First-principles data

Zn2SiO4-V [Imma], Mn substituting for Si, 1 in 4; HISS; computed gap between filled and empty levels 3.070 eV; net spin moment of the cell 3 μB; largest spin moment on one atom 2.556 μB
CuHg2BS4 [I-4], Al substituting for Hg (site 1 of 2), 1 in 8; HSE06; computed gap between filled and empty levels 0.000 eV
Rb2PdF3Cl [Amm2, No. 38]; DD-r²SCANH; computed gap between filled and empty levels 6.354 eV
Ca2IrNiO6 [C2/m, No. 12], Pd atom occupying an Ir lattice site (Pd_Ir), 1 in 4; r²SCANh; computed gap between filled and empty levels 0.000 eV; net spin moment of the cell 13 μB; largest spin moment on one atom 1.629 μB
RaSrNiWO6 [F-43m, No. 216], S atom occupying an O lattice site (S_O), 1 in 24; BEEF-vdW (remark: not the ground state); computed gap between filled and empty levels 0.179 eV
Cu5As2O10 [P-1, No. 2]; GAM (remark: doubtful: the moment doesn't fit the electron count, so bands are partly filled on this k-mesh); computed gap between filled and empty levels 0.000 eV
InGa5S6 [P3m1], Cd substituting for In, 1 in 4; HSE06+D3(BJ) (remark: doubtful: the k-mesh, or the interpolation on it, may be too coarse); computed gap between filled and empty levels 0.044 eV
β-MgMoO4 [C2/m, No. 12], Pd atom occupying a Mg lattice site (Pd_Mg) (site 1 of 2), 1 in 4; GGA-PBEsol; computed gap between filled and empty levels 0.629 eV